Calculated properties

formula & symmetry & method & result \\
\hline
Hf$_{10}$Ta$_{6}$C$_{15}$ & Im$\bar{3}$m & r2SCAN & density 13.33 g cm⁻³; ΔE vs. competing phases 20 meV/atom; E$_{coh}$ 8.23 eV/atom; N(E$_{F}$) 0.20 per eV per atom \\
niobium oxide trifluoride & Cmcm & r²SCAN+rVV10 & density 4.30 g cm⁻³; E$_{coh}$ 5.75 eV/atom \\
Sc$_{8}$C$_{5}$H$_{3}$ & P$\bar{4}$m2 & PBEsol & density 3.56 g cm⁻³; ΔE vs. competing phases 46 meV/atom; N(E$_{F}$) 0.43 per eV per atom \\
PrNb3O9 & Pna21 & r2SCAN & density 5.95 g cm⁻³; ΔE vs. competing phases 7 meV/atom \\
Mg$_{15}$InSn$_{15}$BP$_{32}$ & P1 & r²SCANh & density 3.48 g cm⁻³; ΔE vs. competing phases 37 meV/atom \\
BaPbBiSbO6 & R3 & r2SCAN & density 8.07 g cm⁻³; ΔE vs. competing phases 35 meV/atom; E$_{coh}$ 4.47 eV/atom \\
Ca$_{2}$U$_{3}$O$_{4}$Cl$_{14}$ & P$\bar{1}$ & r²SCAN+rVV10 & density 3.76 g cm⁻³; E$_{coh}$ 4.65 eV/atom \\
KPtVO$_{4}$ & C2/m & r²SCAN+rVV10 & density 5.19 g cm⁻³; ΔE vs. competing phases 79 meV/atom; E$_{coh}$ 5.24 eV/atom \\
Co$_{3}$NiSi$_{4}$ & R3 & r2SCAN & density 6.79 g cm⁻³; ΔE vs. competing phases 13 meV/atom; E$_{coh}$ 5.15 eV/atom; N(E$_{F}$) 0.41 per eV per atom \\
BeB$_{2}$O$_{4}$ & R$\bar{3}$ & r2SCAN & density 3.16 g cm⁻³; ΔE vs. competing phases -25 meV/atom; E$_{coh}$ 6.64 eV/atom \\
ZrMnP & Pnma & r2SCAN & density 6.62 g cm⁻³; ΔE vs. competing phases -58 meV/atom; E$_{coh}$ 5.20 eV/atom; N(E$_{F}$) 0.27 per eV per atom \\
La$_{2}$Cu$_{2}$Te & R$\bar{3}$m & r2SCAN & density 6.70 g cm⁻³; ΔE vs. competing phases 30 meV/atom; E$_{coh}$ 4.41 eV/atom; N(E$_{F}$) 0.85 per eV per atom \\
TiAl3-type TaPt$_{3}$ & - & r2SCAN & density 20.41 g cm⁻³; ΔE vs. competing phases 12 meV/atom; E$_{coh}$ 7.01 eV/atom; N(E$_{F}$) 0.35 per eV per atom \\
Sc$_{10}$Zr$_{5}$Ru$_{10}$Ag$_{9}$Si & I4 & r2SCAN & density 7.92 g cm⁻³; ΔE vs. competing phases 50 meV/atom; E$_{coh}$ 5.16 eV/atom; N(E$_{F}$) 0.30 per eV per atom \\
BaLaSiO3N & P212121 & r2SCAN & density 5.86 g cm⁻³; ΔE vs. competing phases 29 meV/atom; E$_{coh}$ 6.31 eV/atom \\
V2SiO4 & Pnma & r2SCAN & density 4.21 g cm⁻³; ΔE vs. competing phases 50 meV/atom; E$_{coh}$ 6.18 eV/atom \\